An O atom (bonded to 2 In, 1 Ga and 1 Zn at 1.88 to 2.26 Å) in amorphous InGaZnO4 of low density (5.53 g/cm³) (defect-free, quenched sample 5) was studied in r2SCAN with semicore states (remark: such values missed their lab check; a learned potential made the glass; the sign means little, as η is near 1), where its ¹⁷O quadrupolar coupling constant C_Q equals 2.97 MHz.